## chalcopyrite cadmium silicon arsenide
HSE06 results
calculated band-gap energy: 1.32 eV
experiment: band gap 1.55 eV (chalcopyrite, at Γ)

## MgSb2O6 (space group Pbcn)
r2SCAN results
net magnetic moment μ: 0.00 Bohr magnetons per atom

## hexagonal CaCuSb (space group #194)
the study of doping limits (r2SCAN, against HSE06's band edges) results
depth of the n-type pinning level below the bottom of the conduction band: 0.47 eV
Fermi-level limit for hole doping, measured upward from the top of the valence band: -1.59 eV
doping limit (lesser of n-type and p-type): -1.59 eV

## Bi3InO7 (space group C2221), (130) surface
r2SCAN results
γ_surf: 0.46 J/m²